Compound  Symmetry  System  Functional  Remark  Result
zirconium tin selenide (ZrSnSe₄)  Cmmm, No. 65  -  PBE  -  electronic density of states near the Fermi level (within about 0.4 eV) 0.245 states/eV per atom
WSeTe  -  isolated sheet, two layers, parallel, Se over a hollow  RPBE  -  calculated direct band gap 0.867 eV
chalcopyrite MgGeP₂  -  -  PBE  -  atomic volume 22.8 A^3/atom
PtSSe  -  isolated sheet, two layers, turned 180°, Se over S  PBE+D3(BJ)  doubtful  VBM depth below vacuum 6.28 eV
SnGeSeS  Pm, No. 6  4 + 4 superlattice  revPBE  -  directional harmonic mean hole mass ⟨1/mh*⟩⁻¹ 0.752 m0
TaNbSi2C4  P3m1  2 + 2 superlattice  PBEsol  -  electronic density of states near the Fermi level (within about 0.4 eV) 0.368 states/eV per atom
CsRbCu2S4  Amm2  1 + 1 superlattice  PBEsol  -  E_form -0.58 eV per atom
PbSnSSe  Pmm2  -  PBE  -  E_form -0.48 eV per atom
cobalt oxide (CoO₂)  -  isolated sheet, two layers, parallel, O over Co  PBE+D3(BJ)  -  net magnetization 0.33 μ_B/atom
WMoP₂SbAs  Cm, No. 8  1 + 1 superlattice  r2SCAN  -  atomic volume 17.1 A^3/atom
CoNi₂Cu₃ intermetallic  P3m1, No. 156  -  WC  -  net magnetization 0.39 μ_B/atom
BN  -  sheet, two layers, turned 180°, N over B  HSE06  doubtful: the step to a band edge, which was taken from another method's bands, may not hold here  electron affinity χ 0.84 eV
In₂AlGaSb₂As₂  Pm, No. 6  1 + 1 superlattice  PET-OMAD-S (machine-learned potential)  -  E_form -0.17 eV per atom
Ge₂P₂Te  -  isolated sheet  PBE+D3  -  electronic density of states near the Fermi level (within about 0.2 eV) 0.371 states/eV per atom
SnTeSe  C2/m  -  PBE+D3(BJ)  -  electronic density of states near the Fermi level (within about 0.4 eV) 0.454 states/eV per atom
copper selenide (Cu₃Se₂)  P4mm, No. 99  -  PET-OMat-S (machine-learned potential)  -  isotropic shear modulus μ (Hill approximation) 18.29 GPa; E_VRH 50.62 GPa; C11 112.1 GPa; C12 46.98 GPa; C13 56.25 GPa; C33 111.0 GPa